Calculated properties

r2SCAN shifted to the HSE06 gap predicts that Na3LiCuTeO6 (C2) has a refractive index n (λ → ∞) of 1.74, a clamped-ion dielectric permittivity ε(∞) of 3.01, a 589 nm refractive index of 1.76, a long-wavelength birefringence of 0.107, a 589 nm birefringence of 0.121 and a V-number of 42.